Calculated properties

Ga$_{2}$AlP$_{2}$As (Imm2) by PBEsol -> lowest optical phonon at the zone centre (negative if imaginary) 93.38 cm⁻¹
W$_{2}$Mo$_{2}$Ge$_{3}$Si$_{5}$ (Amm2) by MACE-MPA-0 (machine-learned potential) -> lowest optical phonon at the zone centre (negative if imaginary) 96.58 cm⁻¹
cubic perovskite BaZrO$_{3}$, +2.4% biaxial strain in the (110) plane, other dimensions held by PBE -> lowest optical phonon at the zone centre (negative if imaginary) 16.29 cm⁻¹, mean electronic relative permittivity 4.887, long-wavelength refractive index (mean over directions) 2.211; vs lab value: unstrained BaZrO3 (Pm-3m): electronic permittivity = 4
wurtzite GaP (P63mc), +2% biaxial strain in the (10-10) plane, other dimensions held by CHGNet 0.3.0 (machine-learned potential) -> lowest optical phonon at the zone centre (negative if imaginary) 67.89 cm⁻¹
anatase-type ZrO2 (I41/amd) by PBE -> lowest optical phonon at the zone centre (negative if imaginary) 132.8 cm⁻¹, mean electronic relative permittivity 4.438, long-wavelength refractive index (mean over directions) 2.107, birefringence (extraordinary less ordinary index) -0.048; vs lab value: ZrO2 (phase not stated): electronic permittivity = 4.8 (refractive index squared), refractive index = 2.2 (mean index), size of the birefringence = 0.07
AlB2-type LuB$_{2}$ by r2SCAN -> lowest optical phonon at the zone centre (negative if imaginary) 357.0 cm⁻¹
AlIn3P4 (P-43m), -1% uniaxial strain along [110] by PBEsol -> lowest optical phonon at the zone centre (negative if imaginary) 63.35 cm⁻¹
BPS4 (I222), +3.6% biaxial strain in the (001) plane by CHGNet 0.3.0+D3(BJ) (machine-learned potential) (remark: doubtful: it relaxed to a cell whose proportions differ from the given one's by over 8%) -> lowest optical phonon at the zone centre (negative if imaginary) 48.28 cm⁻¹
BP (Fmm2) by LDA -> lowest optical phonon at the zone centre (negative if imaginary) 278.3 cm⁻¹
GaAl$_{6}$As$_{7}$ (I$\bar{4}$m2) by PET-OMat-S+D3(BJ) (machine-learned potential) -> lowest optical phonon at the zone centre (negative if imaginary) 51.91 cm⁻¹
In7As3PSb3 (P1) by PET-OMat-S+D3(BJ) (machine-learned potential) -> lowest optical phonon at the zone centre (negative if imaginary) 44.26 cm⁻¹
Zr4H5 (P-42m) by PET-OMat-S (machine-learned potential) -> lowest optical phonon at the zone centre (negative if imaginary) 140.2 cm⁻¹
BaSrZr$_{2}$O$_{6}$ (Amm2) by SevenNet-0 (machine-learned potential) -> lowest optical phonon at the zone centre (negative if imaginary) -32.56 cm⁻¹
Cd$_{3}$S$_{2}$Te (P$\bar{3}$m1) by r2SCAN -> lowest optical phonon at the zone centre (negative if imaginary) 51.48 cm⁻¹
Pd$_{3}$Au$_{3}$Sn$_{2}$ (P$\bar{6}$m2) by MACE-MPA-0 (machine-learned potential) -> lowest optical phonon at the zone centre (negative if imaginary) 13.59 cm⁻¹
Ca$_{2}$ZrTiO$_{6}$ (Pmm2) by PBE -> lowest optical phonon at the zone centre (negative if imaginary) 73.52 cm⁻¹, mean electronic relative permittivity 4.418, long-wavelength refractive index (mean over directions) 2.102